Computed values

1. OH-terminated bixbyite In$_2$O$_3$(111) with a bridging OH density of 3.4 nm⁻², surface In atom (bonded to 6 O; 1.7 Å below the adsorbate-free surface's top heavy atom) beside reacted HCl (split into Cl (on In) and H (on O)), areal coverage of 0.56 per square nanometer: HSE06 ΔSCF on r2SCAN+rVV10 geometries (remark: its lab check passed, but had no case like this; its calibration, in a metal, may not carry over; other products may be lower) core-level In 3d5/2 binding energy (from the vacuum level of the adsorbate-free surface, calibrated to one measured line) 448.66 eV